DFT results

Boltzmann equation in PET-MAD, on a structure that the potential relaxed and DFT didn't run on clinopyroxene magnesium metagermanate in C2/c, no. 15, temperature: 300 finished: mean lattice thermal conductivity at 300 K by the Boltzmann equation in a learned potential = 12.33 W/(m K), lattice thermal conductivity in its best direction at 300 K by the Boltzmann equation in a learned potential = 17.71 W/(m K), lattice thermal conductivity in its worst direction at 300 K by the Boltzmann equation in a learned potential = 9.24 W/(m K), ratio of the best direction's lattice thermal conductivity to the worst's at 300 K by the Boltzmann equation in a learned potential = 1.92, mean lattice thermal conductivity with one isotope of each element at 300 K by the Boltzmann equation in a learned potential = 12.67 W/(m K), mean width of the phonons, as a share of their frequency, at 300 K by the Boltzmann equation in a learned potential = 1.10 %